r2SCAN+D3(BJ) predicts that a Ru_{Sc} center in wolframite-type ScNbO4 (1 in 4) has an energy of substitution of 8.1 eV. r2SCAN+D3(BJ) gives HfZr2S3Se3 in R3 a V/N of 24 Å³/atom. EAM (force field) predicts that the (11-20) surface of FeCoPtNi in R3m (3.9 Å film) has a surface energy of 2.5 J m⁻². r2SCAN-L gives FePdNi3 in P-1, No. 2 (remark: doubtful: it includes the strain energy of another functional's geometry) a ΔEf of 0.0 eV atom⁻¹.